1. Hf3Nb2B6 (Cmmm, orthorhombic): r2SCAN meta-GGA density of states at the Fermi energy 0.28 per eV per atom